formula  space group  system  method  remark  result
tetragonal V2Ru3Zn  P4/mmm  -  DFT-PBEsol  -  average volume per atom 13.1 Å³/atom
orthorhombic Cu2CdGeS2Se2  Fmm2  -  DFT-HSE06  without LO-TO splitting  highest optical phonon frequency at Γ 359 cm^-1
cubic Hf2TiAl  Fm-3m  -  DFT-PBEsol  without LO-TO splitting  highest optical phonon frequency at Γ 273 cm^-1
orthorhombic Ca2GeSe4  Ama2  -  DFT-r2SCAN  -  average volume per atom 26.7 Å³/atom
orthorhombic Ti4N3  Cmmm  -  DFT-r2SCAN  -  ΔHf -1.76 eV per atom
tetragonal Y3Au2In  P4/mmm  -  DFT-HSE06  -  ΔHf -0.82 eV per atom
orthorhombic BaAgZn2Ga  Imm2  -  HSEsol+SOC  -  average DOS within approximately ±0.2 eV of the Fermi level 0.358 states/eV per atom
PtAl7  Fm-3m  -  RPA@r²SCAN  -  ΔHf -0.26 eV per atom
hexagonal HfZrTiN3  P63mc  -  DFT-PBEsol  -  minimum optical phonon frequency ω_min at the Γ point (imaginary modes negative) 62.85 cm^-1; basal-plane resistivity due to electron-phonon scattering at 300 K 35.58 uOhm cm; phonon-induced electrical resistivity in the c direction at 300 K 9.099 uOhm cm; e-ph coupling constant 0.385; mean free path of electrons at 300 K 7.714 nm
tetragonal HfW2VC4  P4/mmm  -  DFT-PBEsol  -  bulk modulus B0 335 GPa
trigonal HfPtS4  P-3m1  -  PET-OMAD-S+D3(BJ) (machine-learned potential)  -  ΔHf -1.12 eV per atom
β-BaHfP2O8  -  (0001) biaxial strain, ε = +1.5%  DFT-r2SCAN  -  computed Eg^dir 5.043 eV